Simulation summary

At the PBEsol on HSE06 geometries level, a pair made of a substitutional Sb atom and an interstitial C atom in Si (charge 0, spin 1/2, about Cs symmetry, nucleus: Si with 4 Si at 2.33 to 2.36 Å, 3.71 Å from the atom with the most spin, mean of 2 alike) shows a net spin on the atom (in its Voronoi cell) of 0.027 electrons.